Calculations on MgCd2Se3 [Imm2] with r2SCAN meta-GGA yield a density of 4.81 g/cm³, an energy above competing phases of 3 meV/atom and a cohesive energy of 2.90 eV/atom. With r2SCAN+U, we obtain for columbite-type NiV2O6 a density of 4.81 g/cm³ and an energy above competing phases of 7 meV/atom. With r2SCAN+rVV10, we obtain for Cs2GeSe4 [C2/m, No. 12] a density of 4.36 g/cm³, an energy above competing phases of -19 meV/atom and a cohesive energy of 3.29 eV/atom. In experiments on Cs2GeSe4 (monoclinic), the density is 4.34 g/cm³ (single crystal, calculated from X-ray cell). With DFT (PBEsol), we obtain for Sr2La2O5 [Cmce, No. 64] a density of 6.34 g/cm³ and an energy above competing phases of 56 meV/atom. With r2SCAN meta-GGA, we obtain for GaCrO3 [C2/c] a density of 5.36 g/cm³, an energy above competing phases of 9 meV/atom and a cohesive energy of 5.22 eV/atom. Calculations on Pd6PtCu [Fm-3m, No. 225] with r2SCAN meta-GGA yield a density of 12.77 g/cm³ and a cohesive energy of 4.32 eV/atom. Calculations on Au2O3 [Fdd2, No. 43] with r2SCAN meta-GGA yield a density of 11.08 g/cm³, an energy above competing phases of -46 meV/atom and a cohesive energy of 3.22 eV/atom. Experiment gives it a density of 11.33 g/cm³. With r2SCAN meta-GGA, we obtain for Mn3Fe5 [Cmmm, No. 65] a density of 7.47 g/cm³, an energy above competing phases of 83 meV/atom, a cohesive energy of 4.04 eV/atom and a states at Fermi level of 0.63 per eV per atom. Calculations on PuMnAl2 [Cmcm, No. 63] with r2SCAN meta-GGA yield a density of 8.18 g/cm³, an energy above competing phases of 30 meV/atom, a cohesive energy of 3.80 eV/atom and a states at Fermi level of 0.31 per eV per atom. With r2SCAN meta-GGA, we obtain for YNb2Ga4 [I4/mmm] a density of 7.32 g/cm³, an energy above competing phases of 26 meV/atom, a cohesive energy of 4.60 eV/atom and a states at Fermi level of 0.37 per eV per atom. With r2SCAN+rVV10, we obtain for spinel Lu2CdSe4 a density of 6.80 g/cm³, an energy above competing phases of -5 meV/atom and a cohesive energy of 4.75 eV/atom. When Lu2CdSe4 (Fd-3m) is measured, the density is 6.76 g/cm³ (spinel, X-ray density). Calculations on Li2BeSiO4 [Pc] with r2SCAN+rVV10 yield a density of 2.73 g/cm³, an energy above competing phases of -38 meV/atom and a cohesive energy of 5.77 eV/atom. In the lab, it shows a density of 2.69 g/cm³ (liberite).